DFT results

Calculations on an O vacancy with added N near the interface of monoclinic HfO2(001) on amorphous SiO2 (0.8 Å into the monoclinic HfO2 from interface 2) with TASK (remark: one site in one model; includes a wider rearrangement of the stack; the same calculation in HSE06 missed its lab check) yield a trap energy above the monoclinic HfO₂ valence band, +3/+2 transition of 1.16 eV and a trap energy above the monoclinic HfO₂ valence band, +2/+1 transition of 1.68 eV.